Computed values

At the LC-ωPBE-D3(BJ)/SMD//B3LYP-D4 level, the aqueous cleavage of the Si-O bond of SiF2-O in the ring SiF2O(SiH2O)3 (a cluster model of SiO2) by HF (1 M etchant, 3 more waters treated explicitly, associative channel) (remark: this method missed its lab check) shows a Gibbs energy barrier at 25 °C (largest rise from the reactants or any minimum reached first) of 47.0 kJ/mol and a log10 of the Eyring rate per bond in s⁻¹ (25 °C, 1 mol/L of etchant) of 4.6.

At the ωB97M-V/C-PCM//B3LYP-D4 level, the aqueous cleavage of the Si-O bond of Si(CH2Cl)(OH)2-OSiH3 (a cluster model of a low-k film or a silane's monolayer) by acid hydrolysis with H3O⁺ (extra explicit waters: 3, etchant: 1 M, mechanism: associative, path: alternative to the lowest found) (remark: this method missed its lab check; probably too high, as the hydronium must stay beside the bond) shows a Gibbs energy barrier at 25 °C (largest rise from the reactants or any minimum reached first) of 100.1 kJ/mol.

At the ωB97M-V/C-PCM//B3LYP-D4 level, the aqueous cleavage of the B-O bond of B(OH)2-OPO(OH)2 (a cluster model of borophosphosilicate glass) by HF2⁻ (1 M etchant, 3 more waters treated explicitly, associative channel) (remark: this method missed its lab check) shows a Gibbs energy barrier at 25 °C (largest rise from the reactants or any minimum reached first) of 35.7 kJ/mol and a log10 of the Eyring rate per bond in s⁻¹ (25 °C, 1 mol/L of etchant) of 6.5.

At the LC-ωPBE-D3(BJ)/SMD//B3LYP-D4 level, cleavage of the Si–C bond in Si(OH)F2-CH3, a molecular model of low-k organosilicate glass, by aqueous HF (1 M etchant, 3 more waters treated explicitly, associative channel) (remark: this method missed its lab check) shows a Gibbs energy barrier at 25 °C (largest rise from the reactants or any minimum reached first) of 148.2 kJ/mol and a log10 of the Eyring rate per bond in s⁻¹ (25 °C, 1 mol/L of etchant) of -13.2.

At the ωB97M-V/C-PCM//B3LYP-D4 level, the Si-O bond-breaking step in wet etching of Ti silicate by aqueous OH⁻ (cluster model Si(OH)3-OTi(OH)3) (1 M etchant, 3 more waters treated explicitly, associative channel) (remark: this method missed its lab check; the metal has fewer neighbors than in many solids, so may react far more easily than its film; the metal may hold too few waters; forms with a further bridge, which can be much lower, were left out) shows a Gibbs energy barrier at 25 °C (largest rise from the reactants or any minimum reached first) of 87.2 kJ/mol and a log10 of the Eyring rate per bond in s⁻¹ (25 °C, 1 mol/L of etchant) of -2.5.

At the ωB97M-V/C-PCM//B3LYP-D4 level, aqueous Ge-H hydrolysis of the SiGe model cluster Ge(SiH3)2F-H by H2O (in neat water with 3 additional explicit waters, associative route) (remark: this method missed its lab check; ωB97M-V's barriers for Ge and SiGe are far above those from measured etch rates) shows a Gibbs energy barrier at 25 °C (largest rise from the reactants or any minimum reached first) of 144.7 kJ/mol and a log10 of the Eyring rate per bond in s⁻¹ (25 °C, in pure water) of -12.6.

At the ωB97M-V/C-PCM//B3LYP-D4 level, F⁻-induced Si–C bond rupture in Si(OH)3-CH2SiH3 (a molecular model of SiC or SiCO) in aqueous media (1 M etchant, 2 more waters treated explicitly, associative channel) (remark: this method missed its lab check) shows a Gibbs energy barrier at 25 °C (largest rise from the reactants or any minimum reached first) of 116.3 kJ/mol and a log10 of the Eyring rate per bond in s⁻¹ (25 °C, 1 mol/L of etchant) of -7.6.

At the ωB97M-V/C-PCM//B3LYP-D4 level, the aqueous Y(OH)2(H2O)-OY(OH)2(H2O) + H3PO4 reaction (Y–O cleavage, Y2O3 cluster model) (1 M etchant, 3 extra explicit solvent waters, competing path to the lowest found, bond from metal to incoming group forms first) (remark: this method missed its lab check; rough, as a constrained structure stands in for a saddle; the metal has fewer neighbors than in many solids, so may react far more easily than its film; the metal may hold too few waters; ωB97M-V's barriers on metals are below measured ones; forms with a further bridge, which can be much lower, were left out) shows a Gibbs energy barrier at 25 °C (largest rise from the reactants or any minimum reached first) of 75.6 kJ/mol.

At the ωB97M-V/C-PCM//B3LYP-D4 level, the aqueous oxidation of the Si-C bond of Si(OH)3-CH3 (a cluster model of a low-k organosilicate) by HO2⁻ (3 further explicit waters, etchant at 1 mol/L, multistep oxidation) (remark: this method missed its lab check; probably too high, as this functional overestimates saddles with a long O-O bond) shows a Gibbs energy barrier at 25 °C (largest rise from the reactants or any minimum reached first) of 126.1 kJ/mol and a log10 of the Eyring rate per bond in s⁻¹ (25 °C, 1 mol/L of etchant) of -9.3.

At the ωB97M-V/C-PCM//B3LYP-D4 level, the HF-aided reaction of Si(NHSiH3)2(OH)-NHSiH3 (SiN cluster model) with liquid water to break the Si-N bond (1 M etchant, 3 more waters treated explicitly, associative channel) (remark: this method missed its lab check; ωB97M-V's Si-N barriers are far below those from measured etch rates) shows a Gibbs energy barrier at 25 °C (largest rise from the reactants or any minimum reached first) of 66.3 kJ/mol and a log10 of the Eyring rate per bond in s⁻¹ (25 °C, 1 mol/L of etchant) of 1.2.

At the DLPNO-CCSD(T)/CBS//B3LYP-D4 plus ωB97M-V/SMD solvation level, the reaction of SiF3-NHSiH3 (SiN cluster model) with liquid water to break the Si-N bond (in neat water with 3 additional explicit waters, associative route) (remark: this method missed its lab check; ωB97M-V's Si-N barriers are far below those from measured etch rates) shows a Gibbs energy barrier at 25 °C (largest rise from the reactants or any minimum reached first) of 30.8 kJ/mol and a log10 of the Eyring rate per bond in s⁻¹ (25 °C, in pure water) of 7.4.

According to PBE0-D3(BJ)/SMD//B3LYP-D4, the reaction of HF2⁻ with the SiGe oxide model cluster SiF3-OGe(OH)3 in water that breaks the Si–O bond (1 M etchant, 3 more waters treated explicitly, associative channel) (remark: this method missed its lab check) has a Gibbs energy barrier at 25 °C (largest rise from the reactants or any minimum reached first) of 33.0 kJ/mol and a log10 of the Eyring rate per bond in s⁻¹ (25 °C, 1 mol/L of etchant) of 7.0.

According to DLPNO-CCSD(T)/CBS//B3LYP-D4 plus ωB97M-V/SMD solvation, Si–O bond cleavage in Si(OH)2F-OSi(OH)3 (a cluster model of SiO2) by HF together with H3O⁺ in aqueous solution (3 more waters included explicitly, 1 mol dm⁻³ etchant with its components already associated, proceeds associatively) (remark: this method missed its lab check) has a Gibbs energy barrier at 25 °C (largest rise from the reactants or any minimum reached first) of 47.9 kJ/mol and a log10 of the Eyring rate per bond in s⁻¹ (25 °C, 1 mol/L of preassociated etchant) of 4.4.

At the ωB97M-V/SMD//B3LYP-D4 level, the H2O2-induced oxidation in water of the Ga–As linkage in a Ga(OH)2(H2O)–AsH2 cluster representing GaAs (with 2 more explicit water molecules and 1 mol dm⁻³ etchant, oxidation in more than one step, not the most favourable route found) (remark: this method missed its lab check; probably too high, as this functional overestimates saddles with a long O-O bond; the metal has fewer neighbors than in many solids, so may react far more easily than its film; the metal may hold too few waters; ωB97M-V's barriers on metals are below measured ones) shows a Gibbs energy barrier at 25 °C (largest rise from the reactants or any minimum reached first) of 112.6 kJ/mol.

At the PBE0-D3(BJ)/SMD//B3LYP-D4 level, the aqueous oxidation of the Si-Si bond of Si(SiH3)(PH2)(OH)-SiH3 (a cluster model of silicon with phosphorus) by peracetic acid (stepwise oxidative pathway, 1 M etchant, 3 added explicit waters) (remark: this method missed its lab check) shows a Gibbs energy barrier at 25 °C (largest rise from the reactants or any minimum reached first) of 78.0 kJ/mol and a log10 of the Eyring rate per bond in s⁻¹ (25 °C, 1 mol/L of etchant) of -0.9.

At the ωB97M-V/SMD//B3LYP-D4 level, the aqueous In(OH)2(H2O)-OIn(OH)2(H2O) + HCl reaction (In–O cleavage, In2O3 cluster model) (+3 explicit H2O, 1 M etchant in already associated form, alternative to the lowest route found, entering ligand binds the metal first) (remark: this method missed its lab check; the metal has fewer neighbors than in many solids, so may react far more easily than its film; the metal may hold too few waters; ωB97M-V's barriers on metals are below measured ones; forms with a further bridge, which can be much lower, were left out) shows a Gibbs energy barrier at 25 °C (largest rise from the reactants or any minimum reached first) of 45.6 kJ/mol.

According to r2SCAN-D4/SMD//B3LYP-D4, the aqueous oxidation of the Si-Ge bond of SiHF2-GeH3 (a cluster model of SiGe) by HO2⁻ (3 further explicit waters, etchant at 1 mol/L, multistep oxidation) (remark: this method missed its lab check; ωB97M-V's barriers for Ge and SiGe are far above those from measured etch rates) has a Gibbs energy barrier at 25 °C (largest rise from the reactants or any minimum reached first) of 22.7 kJ/mol and a log10 of the Eyring rate per bond in s⁻¹ (25 °C, 1 mol/L of etchant) of 8.8.

At the r2SCAN-D4/SMD//B3LYP-D4 level, the reaction of the OH⁻ anion with Si(OSiH3)2(OH)–OSiH3 (model compound for SiO2) that cleaves the Si–O linkage in water (1 M etchant, 3 more waters treated explicitly, associative channel) (remark: this method missed its lab check) shows a Gibbs energy barrier at 25 °C (largest rise from the reactants or any minimum reached first) of 68.4 kJ/mol and a log10 of the Eyring rate per bond in s⁻¹ (25 °C, 1 mol/L of etchant) of 0.8.

According to ωB97M-V/C-PCM//B3LYP-D4, H3O⁺-promoted Si–N hydrolysis of the hydrogen-rich nitride or polysilazane cluster model SiH3-NHSiH3 in water (extra explicit waters: 3, etchant: 1 M, mechanism: associative, path: alternative to the lowest found) (remark: this method missed its lab check; rough, as a constrained structure stands in for a saddle; ωB97M-V's Si-N barriers are far below those from measured etch rates) has a Gibbs energy barrier at 25 °C (largest rise from the reactants or any minimum reached first) of 31.8 kJ/mol.

According to PBE0-D3(BJ)/SMD//B3LYP-D4, the reaction of Si(NH2)(OH)2-N(SiH3)2 (SiN cluster model) with liquid water to break the Si-N bond (in neat water with 3 additional explicit waters, associative route) (remark: this method missed its lab check; ωB97M-V's Si-N barriers are far below those from measured etch rates) has a Gibbs energy barrier at 25 °C (largest rise from the reactants or any minimum reached first) of 54.1 kJ/mol and a log10 of the Eyring rate per bond in s⁻¹ (25 °C, in pure water) of 3.3.

At the PBE0-D3(BJ)/SMD//B3LYP-D4 level, the wet-etch step in which liquid water breaks the Si(OH)2-Si bond on a Si(100)-like edge of the H-capped Si10 cage (extra explicit H2O: 3, medium: pure water, mechanism: direct with no adduct, not the lowest path found) (remark: this method missed its lab check) shows a Gibbs energy barrier at 25 °C (largest rise from the reactants or any minimum reached first) of 76.6 kJ/mol.

According to ωB97M-V/SMD//B3LYP-D4, the aqueous cleavage of the Si-N bond of Si(NH2)2(OH)-NH2 (a cluster model of silicon nitride) by water (helped by H3PO4) (3 further explicit waters, etchant at 1 mol/L, associative path) (remark: this method missed its lab check; ωB97M-V's Si-N barriers are far below those from measured etch rates) has a Gibbs energy barrier at 25 °C (largest rise from the reactants or any minimum reached first) of 32.9 kJ/mol and a log10 of the Eyring rate per bond in s⁻¹ (25 °C, 1 mol/L of etchant) of 7.0.

According to ωB97M-V/SMD//B3LYP-D4, the aqueous cleavage of the Si-O bond of SiF3-OAs(OH)2 (a cluster model of arsenic-doped oxide) by water (in neat water with 3 additional explicit waters, associative route) (remark: this method missed its lab check) has a Gibbs energy barrier at 25 °C (largest rise from the reactants or any minimum reached first) of 26.0 kJ/mol and a log10 of the Eyring rate per bond in s⁻¹ (25 °C, in pure water) of 8.2.

According to r2SCAN-D4/SMD//B3LYP-D4, the aqueous cleavage of the Sb-O bond of Sb(OH)2-OSb(OH)2 (a cluster model of the native oxide of a III-V compound of Sb) by F⁻ (extra explicit waters: 3, etchant: 1 M, mechanism: associative, path: alternative to the lowest found) (remark: this method missed its lab check; rough, as a constrained structure stands in for a saddle) has a Gibbs energy barrier at 25 °C (largest rise from the reactants or any minimum reached first) of 49.4 kJ/mol.